DFT results

When the (101) surface of Cu2Se3 in Fdd2 is calculated with r2SCAN+rVV10 (remark: perhaps lowered by a distortion), the surface energy σ is 0.2 J m-2.